Crystal	Symmetry	System	Theory	Remark	Result
wurtzite BP	-	-2.4% uniaxial strain along [0001]	GGA-PBEsol	-	strain energy per atom 10.02 meV per atom; tension-positive uniaxial stress -11.82 GPa
K$_2$TeBr$_4$I$_2$	I4/m	-	GGA-PBEsol	-	θ$_D$ from elastic constants 115.8 K
PbTaP	P4/nmm	-	r²SCAN	-	DOS within ~0.2 eV of E$_F$ 0.408 states/eV per atom
ordered Si$_{2.5}$Ge$_{1.5}$C	R3m	-	optPBE-vdW	-	mean atomic volume 17 Å^3/atom
Zn$_3$CdMg$_2$O$_6$	P3m1	-1.6% biaxial strain in the (10-10) plane	r²SCAN	-	lowest ω$_{opt}$(Γ) (< 0 if imaginary) 66.97 cm-1; orientationally averaged electronic relative permittivity ε$_r$,∞ 4.218; orientationally averaged refractive index in the long-wavelength limit 2.054
WZrO$_4$	Pc	-	optB88-vdW+U	-	computed bandgap energy 0.0 eV
Au$_4$Nb	I4/m	-	r²SCAN	without LO-TO splitting	highest optical phonon frequency at Γ 158 cm-1
AlCo$_2$Ge	P4/mmm	-	HSE12s	-	DOS within ~0.2 eV of E$_F$ 0.415 states/eV per atom; spin polarisation in the vicinity of the Fermi level -58.03 %; maximum site-projected spin moment 1.355 μB
Nb$_2$TaC$_2$	C2/m	-	GGA-PBEsol	-	mean atomic volume 13 Å^3/atom
AlRh$_2$Mo	P4/mmm	-	r²SCAN	-	formation energy per atom -0.7 eV per atom
Ir3Al5	P2/m	on the lattice of Ag3Al5	vdW-DF2	-	DOS within ~0.2 eV of E$_F$ 0.377 states/eV per atom
Pt2Co3	R-3m	-	EAM (force field)	-	Hill-averaged shear modulus G$_H$ 62.00 GPa; isotropic Young's modulus in the Voigt–Reuss–Hill (VRH) scheme 169.3 GPa; elastic stiffness constant C$_{11}$ 318.2 GPa; elastic stiffness constant C$_{12}$ 174.3 GPa; elastic stiffness constant C$_{13}$ 147.8 GPa; elastic stiffness constant C$_{33}$ 309.4 GPa